Calculations on an antiparallel bilayer of ZrSe2 midway between AbC AcB and AbC BaC stacking (sites lettered from the bottom, anions in capitals, doped by two symmetric gates, carriers at 300 K, atoms held fixed) with rev-vdW-DF2 (remark: not checked against measurements) yield an electronic free energy relative to AbC AcB stacking with 3×10¹³ holes per cm² of 12.91 meV per unit cell, an electronic free energy relative to AbC AcB stacking with 1×10¹³ holes per cm² of 13.13 meV per unit cell, an electronic free energy relative to AbC AcB stacking with 0.3×10¹³ holes per cm² of 13.13 meV per unit cell, an electronic free energy relative to AbC AcB stacking with no carriers of 13.14 meV per unit cell, an electronic free energy relative to AbC AcB stacking with 0.3×10¹³ electrons per cm² of 13.16 meV per unit cell and an electronic free energy relative to AbC AcB stacking with 1×10¹³ electrons per cm² of 13.13 meV per unit cell.